CsKNaP in P-3m1 by DFT-r2SCAN => electron effective mass 0.19 electron masses
skippenite (Bi2Se2Te) in R-3m, +1.5% biaxial strain in the (11-20) plane by r2SCAN+D3(BJ) => electron effective mass 0.16 electron masses
CdZn₅SSe₅ in P3m1, under uniaxial strain of -2.4% in the [11-20] direction by DFT-PBEsol => electron effective mass 0.10 electron masses
Cd₃Mg₂Te₅ in R3m, +0.8% biaxial strain parallel to (0001) by LAK => electron effective mass 0.14 electron masses
MgSn₅O₆ in P4mm by DFT (LDA) => electron effective mass 0.37 electron masses
Ne (neon) in Im-3m by TASK => electron effective mass 0.78 electron masses; vs expt.: Ne (solid, Fm-3m): electron mass = 0.5 m_e (from Wannier series of methyl iodide impurity, impurity absorption spectra)
SrZrO3 in Pnma, +3% biaxial strain in the (100) plane, other dimensions held by GLLB-SC => electron effective mass 0.77 electron masses
InAl₄As₄Sb in I-4m2, with the lattice vectors of GaAl₄As₄Sb by DFT-r2SCAN => electron effective mass 0.19 electron masses